Calculated properties

[PBEsol ΔSCF on r2SCAN+rVV10 geometries] hydroxylated w-ZnO(10-10), 3.0 OH_t + 3.0 OH_b + 3.0 H2O per nm², Cl atom (in Cl3Zr; bonded to Zr; accepting an H bond from O; one of 3 alike) of the adsorbed product of the step O-H* + ZrCl4 → O-ZrCl3* + HCl, coverage 0.75 per nm² (remark: not checked against measurements; the product may have lower forms): Cl 2p3/2 core-electron binding energy shift (ΔCEBE) relative to Cl bound to Zr in an isolated ZrCl4 molecule = -3.03 eV
[PBEsol ΔSCF on r2SCAN+rVV10 geometries] clean (0001) surface of cobalt, Cl atom (bonded to Ti, and to 2 Co of the surface; one of 2 alike) of intact adsorbed TiCl4, coverage 1.19 per nm² (remark: not checked against measurements): ΔBE(Cl 2p3/2) vs. Cl bonded to Ti in TiCl4(g) (adsorbate-free surface work function Φ added) = -1.97 eV
[r2SCAN ΔSCF on r2SCAN+rVV10 geometries] pristine MgO(100), Cl atom (in Cl3Ti; bonded to Ti; Cl-Ti 2.21 Å) of the adsorbed product of the step TiCl4 → TiCl3* + Cl*, coverage 0.71 per nm² (remark: not checked against measurements; the product may have lower forms): Cl 2p3/2 core-electron binding energy shift (ΔCEBE) relative to Cl bound to Ti in an isolated TiCl4 molecule = -2.71 eV, Cl 2p3/2 CLS in the initial-state approximation, relative to Cl bonded to Ti in isolated TiCl4 molecules = -1.72 eV, Cl 2p3/2 BE shift due to final-state effects, referenced to Cl bound to Ti in TiCl4 vapor = -0.99 eV
[RPBE ΔSCF on r2SCAN+rVV10 geometries] pristine TiN(100), Cl atom (bonded to Ti of the surface) of reacted SiMe2Cl2 (split into C2H6ClSi (on Ti) and Cl (on Ti)), coverage 0.86 per nm² (remark: not checked against measurements; other products may be lower): core-level Cl 2p3/2 binding-energy shift (relative to Cl bonded to Si in gaseous SiMe2Cl2, after adding the adsorbate-free surface's work function) = -5.07 eV